cubic LiBa4B3N6 in Im-3m, No. 229 by PET-OMAD-S (machine-learned potential) → volume 16.9 Å³ per atom